| Compound | Symmetry | Functional | Remark | Magnetic moment [μB/atom] |
|---|---|---|---|---|
| MgFeCu2 | Cm | DFT-r2SCAN | the magnetic order is undecided | 0.67 |